Computed values

GGA-PBEsol gives Zr4N (space group Pm-3m, no. 221) a Poisson's ratio (Hill) of 0.275, a polycrystalline longitudinal sound velocity of 5.987 km/s, an aggregate shear-wave velocity VS of 3.337 km/s and a ΘD (elastic) of 419.3 K.
r²SCAN predicts that HfZr2Rh6Ga3 (space group Immm, no. 71) (at 7.5 GPa) has a volume per atom of 14.9 Å3/atom.
DFT-LDA predicts that GaAl3PSb3 (space group Cm, no. 8) has an average electron effective mass of 0.09 m0.
DFT-LDA predicts that Hf3InN4 (space group Pm-3m, no. 221) has an electronic DOS in a window of about ±0.4 eV centered on the Fermi energy of 0.261 states/eV per atom, a highest Gamma-point phonon wavenumber of the calculated cell of 488.3 cm⁻¹ and an energy relative to the composition-weighted average of HfN and InN in their Fm-3m forms of 152.2 meV atom⁻¹.
rVV10 gives L12 AuAg3 (space group Pm-3m, no. 221) a min. optical phonon freq. at Γ (imag. as negative) of 91.24 cm⁻¹.
GGA-PBEsol predicts that TiMo3B4 (space group Pmm2, no. 25) has a volume per atom of 10.1 Å3/atom.
PBEsol+DMFT gives Y2RuSi (space group Amm2) a largest persistent d-electron local moment in the paramagnet of 0.059 μB, a max. d-shell μ_inst of 1.460 μB and a quasiparticle mass enhancement of 1.044.
r²SCAN+rVV10 gives Cd2TiO4 (space group C2/m, no. 12) a volume per atom of 11.8 Å3/atom.